DFT results

formula  space group  case  theory  remark  energy gain of the trapped state over the delocalized state [eV]
tetragonal Cu2MgSnTe4  I-4  small electron polaron  r2SCAN+rVV10  no self-trapped carrier was found  0.00